{"compound": "ruthenium monosilicide", "space_group": "Pm-3m, #221", "system": "Au diffusing interstitially", "method": "r²SCAN", "Au magnetic moment in the lowest-energy configuration [Bohr magnetons]": 0, "relaxation volume Ω_rel of the lowest-energy state [Å3]": 30.3, "minimum Au-Si distance in the ground state [Å]": 2.60, "minimum Au-Ru distance in the ground state [Å]": 2.68}